gas-phase reaction TaI5 + HF → TaFI4 + HI; r2SCAN-D4//PBE0-D3(BJ) (remark: not checked against measurements; the barrier from the reactants' complex may be much higher); one-step activation enthalpy at 298 K relative to the separated reactants: -8.8 kJ mol⁻¹
gas-phase reaction HfI4 + B(OH)(OSiH3)2 → Hf(OB(OSiH3)2)I3 + HI, second reactant: a molecular model of boron's hydroxyl; surface modeled: silica; PBE0-D3(BJ)//ωB97X-D3(BJ) (remark: not checked against measurements; another of the model's groups binds in the highest saddle, which may lie too low); enthalpy barrier at 298 K with respect to the free reactants on the singlet potential energy surface: 6.1 kJ mol⁻¹
gas-phase reaction CH3NCHC(CH2)OH → CH3NCHCCH + H2O; ωB97M-V//PBE0-D3(BJ) (remark: this method missed its lab check on main-group barriers); single-step activation enthalpy at 298 K: 336.6 kJ mol⁻¹
gas-phase reaction Si(CH3)3(OCH(CH2N(CH3)2)(CH3)) → CH3N(CH3)CH2CHCH2 + Si(CH3)3(OH); r2SCAN-D4//PBE0-D3(BJ) (remark: the same calculation in ωB97M-V missed its lab check on main-group barriers); single-step activation enthalpy at 298 K: 239.1 kJ mol⁻¹
the gas-phase reaction Al(CH3CH(CH2)CH3)2(Me-amd) → Al(CH3CH(CH2)CH3)(Me-amd)(CH3) + CH3CHCH2, Me-amd: N,N'-dimethylacetamidinate; ωB97M-V//PBE0-D3(BJ) (remark: this method missed its lab check on main-group barriers); single-step activation enthalpy at 298 K: 219.8 kJ mol⁻¹
ligand redistribution MoF6(g) + Si2H6(g) → MoHF5(g) + SiH3SiH2F(g); PW6B95-D3(BJ)//ωB97X-D3(BJ) (remark: not checked against measurements); enthalpy barrier at 298 K with respect to the free reactants on the singlet potential energy surface: 78.8 kJ mol⁻¹
gas-phase reaction Si(NMe2)4 → SiH(NMe2)3 + MeN=CH2; r2SCAN-D4//PBE0-D3(BJ) (remark: not checked against measurements); single-step enthalpy barrier at 298 K: 314.7 kJ mol⁻¹
gas-phase reaction AlH3(NEtMe2) + H2O → AlH2(OH)(NEtMe2) + H2; CCSD(T)//PBE0-D3(BJ) (remark: not checked against measurements; the barrier from the reactants' complex may be much higher); one-step activation enthalpy at 298 K relative to the separated reactants: 37.1 kJ mol⁻¹
gas-phase reaction TiHCl3 → TiCl2 + HCl; r2SCAN-D4//PBE0-D3(BJ) (remark: not checked against measurements; the saddle lies below the separated products; the program warned about an electronic state; the products need a change of spin); single-step enthalpy barrier at 298 K: 235.9 kJ mol⁻¹
gas-phase reaction PH2(OSiMe3) → PH + SiMe3(OH); PBE0-D3(BJ) (remark: not checked against measurements; the products need a change of spin); single-step enthalpy barrier at 298 K: 264.0 kJ mol⁻¹; S_TS − S_reactants at 298 K and 1 bar, single step: 2 J/(mol K)
gas-phase reaction SnH3(NCO) → SnH2 + HNCO; ωB97M-V//PBE0-D3(BJ) (remark: not checked against measurements); single-step enthalpy barrier at 298 K: 221.1 kJ mol⁻¹; G_TS − G_reactants at 298 K and 1 bar, single step: 221 kJ mol⁻¹; G_TS − G_reactants at 500 K and 1 bar, single step: 221 kJ mol⁻¹; G_TS − G_reactants at 700 K and 1 bar, single step: 220 kJ mol⁻¹
the gas-phase reaction HfCpCl3 + Si(OH)2(OSiH3)2 → Hf(OSi(OH)(OSiH3)2)CpCl2 + HCl, second reactant: a molecular model of a geminal silanol; surface modeled: silica; PW6B95-D3(BJ)//ωB97X-D3(BJ) (remark: not checked against measurements); enthalpy barrier at 298 K with respect to the free reactants on the singlet potential energy surface: -11.7 kJ mol⁻¹
homogeneous gas-phase protolytic reaction between Al(CH3)2Cl and HI producing Al(CH3)ClI and CH4; CCSD(T)//ωB97X-D3(BJ) (remark: the same calculation in ωB97M-V missed its lab check on activation energies; its basis overbinds saddles with such heavy atoms, so the barrier is probably too low); enthalpy barrier at 298 K with respect to the free reactants on the singlet potential energy surface: 16.2 kJ mol⁻¹
the gas-phase reaction HfBr4 + HF → HfFBr3 + HBr; CCSD(T)//PBE0-D3(BJ) (remark: not checked against measurements; the barrier from the reactants' complex may be much higher); one-step activation enthalpy at 298 K relative to the separated reactants: 9.1 kJ mol⁻¹
gas-phase reaction CoCp2 → Co + [CH]1[CH][CH][CH]([CH]2[CH][CH][CH][CH]2)[CH]1; RPBE//PBE0-D3(BJ) (remark: the same calculation in ωB97M-V missed its lab check on main-group barriers; the saddle lies below the separated products; a ground state's spin is unsure; a bond opens before this saddle, over an unknown barrier; the products need a change of spin); single-step activation enthalpy at 298 K: 256.5 kJ mol⁻¹
gas-phase reaction SiF3(NHEt) → SiF3(NH2) + C2H4; r2SCAN-D4//PBE0-D3(BJ) (remark: not checked against measurements); single-step enthalpy barrier at 298 K: 285.0 kJ mol⁻¹
gas-phase reaction Al(dmap)I2 → Al(CH3N(CH2)CH2CH(CH3)O)I + HI, dmap: 1-dimethylamino-2-propoxide; optB88-vdW//PBE0-D3(BJ) (remark: the same calculation in ωB97M-V missed its lab check on main-group barriers; the saddle lies below the separated products; a bond opens before this saddle, over an unknown barrier); single-step activation enthalpy at 298 K: 245.6 kJ mol⁻¹
gas-phase reaction Al(CH3CH(CH2)CH3)2(CH2CHCH2) → Al(CH3CH(CH2)CH3)(CH2CHCH2)(CH3) + CH3CHCH2; optB88-vdW//PBE0-D3(BJ) (remark: the same calculation in ωB97M-V missed its lab check on main-group barriers; a bond opens before this saddle, over an unknown barrier); single-step activation enthalpy at 298 K: 130.9 kJ mol⁻¹
homogeneous gas-phase protolytic reaction between BBr3 and HCl producing BBr2Cl and HBr; r2SCAN-D4//ωB97X-D3(BJ) (remark: the same calculation in ωB97M-V missed its lab check on activation energies); enthalpy barrier at 298 K with respect to the free reactants on the singlet potential energy surface: 66.1 kJ mol⁻¹
gas-phase reaction Ni(Me-amd)2 → Ni(Me-amd)(CH3) + CH3NCNCH3, Me-amd: N,N'-dimethylacetamidinate; r2SCAN+rVV10//PBE0-D3(BJ) (remark: the same calculation in ωB97M-V missed its lab check on main-group barriers; the saddle lies below the separated products; a bond opens before this saddle, over an unknown barrier; the products need a change of spin); single-step activation enthalpy at 298 K: 190.0 kJ mol⁻¹
the gas-phase oxidative addition MoCp2 + SiH2Cl2 → Mo(SiH2Cl)Cp2Cl; r2SCAN-D4//ωB97X-D3(BJ) (remark: the same calculation in ωB97M-V missed its lab check on activation energies; spin-contaminated); enthalpy barrier at 298 K with respect to the free reactants on the singlet potential energy surface: 29.3 kJ mol⁻¹
gas-phase reaction Ru(cyclo[CHCHCHCHN])(EtCp) + C6H5OH → Ru(OC6H5)(EtCp) + cyclo[CHCHCHCHNH], second reactant: a molecular model of a phenolic hydroxyl; surface modeled: an oxidised carbon mask, or a resist; r2SCAN-D4//ωB97X-D3(BJ) (remark: not checked against measurements; the saddle lies below the separated products); enthalpy barrier at 298 K with respect to the free reactants on the singlet potential energy surface: 69.3 kJ mol⁻¹
the gas-phase addition Mo((CH3)3CN)2(N(CH3)2)2 + H2O → Mo((CH3)3CNH)((CH3)3CN)(N(CH3)2)2(OH); ωB97M-V//ωB97X-D3(BJ) (remark: not checked against measurements); enthalpy barrier at 298 K with respect to the free reactants on the singlet potential energy surface: 43.4 kJ mol⁻¹
the gas-phase abstraction Ir(acac)(CO)2 + CH3 → Ir(CH3C(O)CHC(CH2)O)(CO)2 + CH4, acac: acetylacetonate; ωB97M-V//ωB97X-D3(BJ) (remark: this method missed its lab check on activation energies); enthalpy of activation at 298 K (doublet pathway, from separated reactants): 39.1 kJ mol⁻¹
gas-phase reaction InH2(NHMe) → InH + MeNH2; PBE0-D3(BJ) (remark: not checked against measurements); single-step enthalpy barrier at 298 K: 190.0 kJ mol⁻¹; S_TS − S_reactants at 298 K and 1 bar, single step: 5 J/(mol K)
gas-phase reaction CoCp(CO)2 + Si(OH)4 → Co(OSi(OH)3)(CO)2 + CpH, second reactant: a molecular model of a silanol, in a model with no Si-H; surface modeled: silica; PBE0-D3(BJ)//ωB97X-D3(BJ) (remark: not checked against measurements; part of the path wasn't followed, so the barrier may be higher); enthalpy barrier at 298 K with respect to the free reactants on the singlet potential energy surface: 131.5 kJ mol⁻¹
the gas-phase reaction InMe2(vinyl) → InHMe2 + C2H2; ωB97M-V//PBE0-D3(BJ) (remark: not checked against measurements); single-step enthalpy barrier at 298 K: 213.9 kJ mol⁻¹; G_TS − G_reactants at 298 K and 1 bar, single step: 218 kJ mol⁻¹; G_TS − G_reactants at 500 K and 1 bar, single step: 218 kJ mol⁻¹; G_TS − G_reactants at 700 K and 1 bar, single step: 218 kJ mol⁻¹
gas-phase reaction Bi(OtBu)3 → Bi(OH)(OtBu)2 + Me2C=CH2; r2SCAN-D4//PBE0-D3(BJ) (remark: not checked against measurements); single-step enthalpy barrier at 298 K: 207.2 kJ mol⁻¹
gas-phase reaction Y(iPr-fmd)3 + H2O → Y(OH)(iPr-fmd)2 + HiPr-fmd, iPr-fmd: N,N'-diisopropylformamidinato; r2SCAN-D4//ωB97M-V (remark: not checked against measurements; the saddle lies below the separated products; the reactants first form a complex; the barrier from the reactants' complex may be much higher); one-step activation enthalpy at 298 K relative to the separated reactants: -54.2 kJ mol⁻¹
the gas-phase reaction BiH2(OtBu) → BiH2(OH) + Me2C=CH2; r2SCAN-D4//PBE0-D3(BJ) (remark: not checked against measurements); single-step enthalpy barrier at 298 K: 208.7 kJ mol⁻¹
ligand redistribution SiF4(g) + AlCl3(g) → SiClF3(g) + AlCl2F(g); CCSD(T)//ωB97X-D3(BJ) (remark: not checked against measurements; the saddle lies below the separated products); enthalpy barrier at 298 K with respect to the free reactants on the singlet potential energy surface: 32.8 kJ mol⁻¹
homogeneous gas-phase protolytic reaction between TaCl5 and H2O2 producing Ta(OOH)Cl4 and HCl; r2SCAN-D4//ωB97X-D3(BJ) (remark: the same calculation in ωB97M-V missed its lab check on activation energies); enthalpy barrier at 298 K with respect to the free reactants on the singlet potential energy surface: -4.4 kJ mol⁻¹